{"formula": "pristine α-Al2O3(1-102)", "case": "surface Al atom (bonded to 5 O, and to S of the adsorbate; level with the adsorbate-free surface's top heavy atom) beside reacted EtSH (split into C2H5S (on Al) and H (on O)), adsorbed at a surface density of 0.82 × 10¹⁴ per cm²", "xc": "HSE06 ΔSCF on r2SCAN+rVV10 geometries", "remark": "its lab check passed, but had no case like this; other products may be lower", "Al 2p3/2 relative binding energy (substrate line set to zero) [eV]": -0.22}
{"formula": "Cu3Al", "sg": "Pmmn, no. 59", "case": "freestanding [001]-oriented nanowire, 0.64 nm in diameter,, stoichiometry Al3Cu9, 12 atoms per cell along the wire, b longer than a", "xc": "PBEsol on rescaled r2SCAN geometries", "remark": "this method missed its lab check on elements' work functions; partly reconstructed from the ideal cut", "WF [eV]": 4.13}
{"formula": "Cr at the Cu(111)/Ru(0001) coincidence interface", "case": "interfacial solute density of one atom per 0.72 nm², 13:12 surface cells in coincidence at 16.1°, ruthenium layer strained by -2.7% and -2.7%", "xc": "RPBE", "remark": "the same calculation in r2SCAN missed its lab check; an idealized interface, with no sites tried inside the Ru; the conductor would break within itself first", "Rice-Wang change in work of separation per solute atom, solute on the Ru fracture surface (negative if embrittling) [eV]": 0.51}
{"formula": "polar o-phase (Pca21) ZrO2 containing uncompensated O vacancies at a site concentration of 1.56%", "case": "biaxially strained (-2%) (111) film, Zr32O63 cell, single-domain reversal with O anions crossing the cation planes, through the Pbcm structure", "xc": "r2SCAN", "remark": "the same calculation in r2SCAN+rVV10 missed its lab check; real films switch at far lower fields", "intrinsic coercive field from the maximum slope of the switching path, forward [MV/cm]": 13.0, "backward-switching intrinsic E_c, from the steepest gradient of the energy–polarization path [MV/cm]": 13.2}
{"formula": "amorphous multicomponent oxide with In, Ga and Zn cations in a mole ratio of 2:3:1", "case": "O atom (bonded to 2 In and 1 Ga at 1.88 to 2.14 Å), quenched, defect-free, sample ID 4", "xc": "LAK on r2SCAN geometries", "remark": "such values missed their lab check; a learned potential made the glass", "¹⁷O quadrupole coupling constant (C_Q) [MHz]": 5.88}
{"formula": "YF3(010)", "case": "ligand transfer F* + HCl → Cl* + HF, which hands Cl to a top Y atom (originally bonded to 8 F), 1.66 nm² cell", "xc": "r2SCAN+rVV10", "remark": "not checked against measurements", "E_ads before reaction (negative = bound) [eV]": -0.52, "ΔE (separated reactants → separated products) [eV]": 0.12, "ΔE_rxn (separated reactants → adsorbed products, before desorption) [eV]": -0.37, "reaction energy of the product desorption step [eV]": 0.49}
{"formula": "Pt", "sg": "Fm-3m", "case": "As on Pt's site at the intrinsic stacking fault on (111)", "xc": "r2SCAN", "remark": "not checked against measurements; a lower structure may be missing", "E_seg at the site nearest the fault plane, negative for binding [eV]": -0.177}
{"formula": "gas-phase dissociative ionization e⁻ + SePh2 → SePh + Ph⁺ + 2 e⁻", "xc": "B2GP-PLYP-D3(BJ)//ωB97X-D3(BJ)", "remark": "not checked against measurements", "reaction threshold energy from thermochemistry at 0 K [eV]": 11.34}